crystal & symmetry & theory & unscreened free-carrier plasma energy ħω_p [eV] & unscreened plasma energy (minimum over polarisation directions) [eV] & lowest plasmon frequency [eV] & onset of interband transitions [eV] & above-plasmon transparency window width [eV] & absorptance averaged over the solar spectrum in the opaque limit [%] \\
\hline
K3Ag2Cl6 & No. 139 & r2SCAN+rVV10 & 2.20 & 0.02 & 1.49 & 0.56 & 0.58 & 79 \\